Computed values

low quartz (SiO2), nearest-neighbor B_Si–Mg_Si pair, charge 0, spin 1/2, about C1 symmetry, nucleus: O with 1 O at 1.33 Å and 1 Si at 1.72 Å, 1.33 Å from the atom with the most spin; PBEsol on HSE06 geometries; isotropic ¹⁷O hyperfine coupling a -12.8 MHz; axial ¹⁷O hyperfine coupling b (A∥ = a + 2b) -60.9 MHz; quadrupole coupling eQVzz/h of ¹⁷O -12.8 MHz; net spin on the atom (in its Voronoi cell) 0.348 electrons
monoclinic HfO2 (P21/c), nearest-neighbor C_O–F_i pair, charge 0, spin 1/2, on the O site with 3 Hf at a mean 2.08 Å, about C1 symmetry, nucleus: O with 4 Hf at 2.10 to 2.26 Å, 2.72 Å from the atom with the most spin; r2SCAN on HSE06 geometries (remark: a lower, rearranged state exists; in a test radical the isotropic part was over 25% off the all-electron value); isotropic ¹⁷O hyperfine coupling a -17.9 MHz; axial ¹⁷O hyperfine coupling b (A∥ = a + 2b) -3.71 MHz